Within PET-MAD-S 1.6 (machine-learned potential), Ca₂Pt₂Ga in Immm is found to have a bulk modulus of 81 GPa.